## ScSiSe3 [R-3], sheet, 1 layer
DFT (LDA) results
hole conductivity effective mass (directional harmonic mean): 0.296 m0

## B2 CoGa [Pm-3m], Ta substituting for Co, 1 in 16
optPBE-vdW results
remark: doubtful: it includes the strain energy of another functional's geometry
substitutional energy: 1.51 eV

## Ca3Y3AgS8 [#166], neutral silver-on-yttrium antisite, 30-atom host supercell
DFT (LDA) results
calculated energy gap between occupied and unoccupied states: 0.082 eV

## Ru2CuAl3, thin film exposing the (010) face, slab thickness ca. 12 Å, Miller indices {110} in the underlying cubic lattice, Ir substitution at the outermost Ru positions
DFT (PBEsol) results
work function φ: 4.68 eV

## 1T-niobium diselenide, scandium-on-niobium substitution, 11.1% Sc doping
HSE06+D3(BJ) results
density of states N(E) averaged over approximately E_F ± 0.4 eV: 0.391 states/eV per atom

## CaAg2SnS4 [I-42m], (100) surface, 15.3 Å film
DFT (PBEsol) results
VBM depth below vacuum: 5.59 eV

## alpha-lithium magnesium nitride [#216], neutral lithium-site vacancy, 48-atom host supercell
DFT (r2SCAN) results
avg. 1NN radial relaxation around the defect (+ outward, − inward): 0.119 Å
displacement d_max of the most displaced host atom: 0.132 Å

## (1 0 0) ScIn3AlN5 surface [#44], t_film = 6.9 Å
HSE03 results
VBM depth below vacuum: 5.30 eV

## Mg2Ni3In3 [#193], germanium-on-indium substitution, substitution level 1/12
PET-OMat-S (machine-learned potential) results
substitutional energy: -0.20 eV

## tin disulfide (SnS2) [#166], two-dimensional (2D) nanosheet, 1-layer
HSE06+BSE results
E_B of the lowest-lying direct exciton: 0.888 eV

## (1 0 0) Zr2Pt2Ga surface [#15], t_film = 4.4 Å
r2SCAN+SOC results
remark: doubtful: it includes the strain energy of another functional's geometry
E_surf: 1.80 J m-2

## Y3Se2 [R-3c]
DFT (PBEsol) results
density of states N(E) averaged over approximately E_F ± 0.2 eV: 0.835 states/eV per atom
Hill-averaged shear modulus G_H: 20.06 GPa
isotropic Young's modulus in the Voigt–Reuss–Hill (VRH) scheme: 55.02 GPa
elastic stiffness c11: 101.6 GPa
elastic stiffness c12: 52.59 GPa
elastic stiffness c13: 56.57 GPa

## La4Sc4Ge4CN [#65]
DFT (r2SCAN) results
volume: 22.6 Å³ per atom

## Sc3SbTe2 [#15]
SevenNet-l3i5 (machine-learned potential) results
volume: 25.5 Å³ per atom

## (1 1 0) Ti3IrO surface [#63], t_film = 5.7 Å
hybrid DFT (HSE06) results
remark: doubtful: the cells may differ in a second way, such as a distortion that only some of them made, so their differences needn't come from the stated change
work function φ: 2.85 eV

## MgHgZn2S4 [R3m]
DFT (LDA) results
hole conductivity effective mass (directional harmonic mean): 0.425 m0